First-principles data

formula; space group; system; theory; remark; net magnetization [μB/atom]; expt.
Li2MnF5; C2/c; -; TPSS; not the ground state; 0.50; -
MnGe; P213; +1.5% biaxial strain in the (001) plane; DFT (PBE); -; 1.02; "unstrained MnGe (B20, P213): saturation moment per atom 0.95 μB (in a saturating field, 5 K, approximate; field-induced technical saturation above about 13 T, helimagnet, magnetization curves)"
GdIr4As6; C2/c, #15; -; PBE+U; -; 0.64; -
Fe2Co2PtNi3; P4mm, #99; -; DFT (PBEsol); -; 1.40; -
Hf2V3Ge; P63/mmc; -; DFT (PBE); -; 0.00; -
Fe3CoB2; Fmm2; -; r2SCAN meta-GGA; -; 1.38; -
Cs2TiPCl; P-6m2, #187; -; revTPSS; -; 0.38; -
Fe5Co3PtNi; Amm2, #38; (001) biaxial strain, ε = +1%; DFT (PBEsol); -; 1.82; -
EuIrAs; P2_13, #198; -; PBE+U; -; 2.34; -
chromium aluminum carbide; P6_3/mmc, #194; with the lattice vectors of V2AlC; DFT (PBE); -; 0.36; -
MnS; R-3m; -; WC+U; -; 0.00; -
KLiMoCl6; F-43m, #216; -; DFT (PBEsol); -; 0.22; -